Calculations on a surface Co atom (bonded to 7 Si, and to Si of the adsorbate; 0.4 Å below the adsorbate-free surface's top heavy atom) beside reacted SiHMe3 (split into C3H9Si (on Co) and H (on Co and Si)) on pristine CoSi2(111) terminated by a complete Si–Co–Si triple layer (areal coverage of 0.91 per square nanometer) with PBEsol ΔSCF on r2SCAN+rVV10 geometries (remark: its lab check passed, but had no case like this; its calibration, in a metal, may not carry over; other products may be lower) yield a Co 2p3/2 BE (vs. E_F, one-point calibration to experiment) of 778.54 eV.